Computed values

We ran MACE-MPA-0 (machine-learned potential) on CuTlTe2 in P-4m2 and found that its C44 is 11.33 GPa, its ν_VRH is 0.371, its longitudinal sound velocity v_l (polycrystalline) is 2.763 km/s, its transverse acoustic velocity v_T in polycrystalline form is 1.252 km/s and its θ_D from the mean sound velocity is 131.7 K.
We ran MACE-MPA-0 (machine-learned potential) on Ca3Au2Cd2Sb4 in P-3m1 and found that its C44 is 15.03 GPa, its ν_VRH is 0.310, its longitudinal sound velocity v_l (polycrystalline) is 3.218 km/s, its transverse acoustic velocity v_T in polycrystalline form is 1.690 km/s and its θ_D from the mean sound velocity is 186.6 K.
We ran PET-OMat-S (machine-learned potential) on NiCoIr2Si2 in P3m1 and found that its C44 is 66.07 GPa, its ν_VRH is 0.405, its longitudinal sound velocity v_l (polycrystalline) is 4.928 km/s, its transverse acoustic velocity v_T in polycrystalline form is 1.971 km/s and its θ_D from the mean sound velocity is 287.3 K.
When HfAl2BaO6 in P4/mmm is calculated with MACE-MPA-0 (machine-learned potential), the C44 is 94.06 GPa, the ν_VRH is 0.286, the longitudinal sound velocity v_l (polycrystalline) is 6.481 km/s, the transverse acoustic velocity v_T in polycrystalline form is 3.549 km/s and the θ_D from the mean sound velocity is 532.2 K.